Simulation summary

[transition-state theory with Eckart tunneling on CCSD(T)//ωB97X-D3(BJ)] gas-phase conversion of BHCl₂ to BH₂Cl via protonolysis by H₂ with release of HCl (remark: the same calculation in ωB97M-V missed its lab check on rates): common logarithm of the high-pressure limiting rate coefficient in cm³ molecule⁻¹ s⁻¹ at 100 °C = -32.7, common logarithm of the high-pressure limiting rate coefficient in cm³ molecule⁻¹ s⁻¹ at 200 °C = -28.3, common logarithm of the high-pressure limiting rate coefficient in cm³ molecule⁻¹ s⁻¹ at 300 °C = -25.4, common logarithm of the high-pressure limiting rate coefficient in cm³ molecule⁻¹ s⁻¹ at 400 °C = -23.3